{"compound": "RaHfF6", "space_group": "R-3m", "method": "HSE06", "calculated smallest direct gap [eV]": 9.24}
{"compound": "V2ClF5", "space_group": "C2/m", "method": "r²SCAN+rVV10", "calculated smallest direct gap [eV]": 0.83}
{"compound": "AgHgSI", "space_group": "P2221", "method": "HSE06", "calculated smallest direct gap [eV]": 1.46}
{"compound": "Na2NiOsO6", "space_group": "P21/c", "method": "PBE+U", "calculated smallest direct gap [eV]": 1.30}
{"compound": "Sr3AsCl3", "space_group": "Pm-3m", "method": "HSEsol", "calculated smallest direct gap [eV]": 2.30, "volumetric mass density [g/cm3]": 3.37, "energy above the convex hull of competing phases [meV atom⁻¹]": 2}
{"compound": "Mg2ZrBr6", "space_group": "P3m1", "method": "r2SCAN", "calculated smallest direct gap [eV]": 1.33}
{"compound": "OsSi4As3P", "space_group": "P1", "method": "r2SCAN", "calculated smallest direct gap [eV]": 1.90}
{"compound": "Mg2RuH6", "space_group": "Fm-3m", "method": "r2SCAN", "calculated smallest direct gap [eV]": 3.51}
{"compound": "CuScP2Se6", "space_group": "P31c", "method": "r2SCAN", "calculated smallest direct gap [eV]": 1.83}
{"compound": "K3LaBi2", "space_group": "Ibam", "method": "HSE06", "calculated smallest direct gap [eV]": 1.09}
{"compound": "LiAgF4", "space_group": "C2/m", "method": "r2SCAN", "calculated smallest direct gap [eV]": 1.91}
{"compound": "Bi3InTe6", "space_group": "R3m", "method": "HSE06", "calculated smallest direct gap [eV]": 0.94}